orthorhombic Nb2MoSi6 (space group C222), -1.5% biaxial strain in the (001) plane; PBEsol; density of states within about 0.2 eV of the Fermi energy: 0.372 states/eV per atom; ΔE vs. the undeformed cell: 8.809 meV per atom; mean biaxial stress (tension positive): -6.594 GPa
alpha-Sn, +1% biaxial strain in the (111) plane; LDA; density of states within about 0.2 eV of the Fermi energy: 0.073 states/eV per atom; ΔE vs. the undeformed cell: 1.642 meV per atom; mean biaxial stress (tension positive): 0.828 GPa
CsCl-type ScMg; PBEsol; density of states within about 0.2 eV of the Fermi energy: 1.226 states/eV per atom; ⟨v_F⟩: 3.219 10⁵ m/s
WReS4, 2D sheet, +0.5% biaxial strain in its plane; MS2; density of states within about 0.2 eV of the Fermi energy: 0.477 states/eV per atom
tetragonal Mg2TiMnO6 (space group P4/mmm); LDA (remark: not the ground state; doubtful); density of states within about 0.2 eV of the Fermi energy: 0.095 states/eV per atom; degree of spin polarisation around E_F: 69.56 %
monoclinic RuPdNi2Ge4 (space group Pm), +1.5% biaxial strain in the (100) plane; PBE; density of states within about 0.2 eV of the Fermi energy: 0.409 states/eV per atom; ΔE vs. the undeformed cell: 2.679 meV per atom; mean biaxial stress (tension positive): 2.022 GPa
rhombohedral ordered HgTe0.5S0.5 (space group R-3m); PBE; density of states within about 0.2 eV of the Fermi energy: 0.562 states/eV per atom; ⟨v_F⟩: 5.444 10⁵ m/s
trigonal Sn2PbSi (space group P3m1), on the lattice of Sn2GeSi; PBEsol; density of states within about 0.2 eV of the Fermi energy: 0.167 states/eV per atom